Simulation summary

RPBE//r²SCAN+rVV10 predicts that the reaction O-Si(OEt)3* + H2 → O-SiH(OEt)2* + EtOH (co-reactant's ligand exchange; following O-H* + Si(OEt)4 → O-Si(OEt)3* + EtOH; the grafted Si is bonded to one O of the surface) on (101) face of α-cristobalite (SiO2) bearing 4.9 single silanols (≡Si–OH) per square nanometre (1.63 nm² cell) (remark: r2SCAN+rVV10 missed its lab check on barriers) has a forward barrier from the adsorbed state of 2.22 eV, an E(TS) − E(separated reactants) of 2.25 eV, a reverse activation barrier E_a,r with respect to the adsorbed products of 1.48 eV and an overall barrier height including desorption, max(E_j − E_i) over all states i and later states j of 2.25 eV.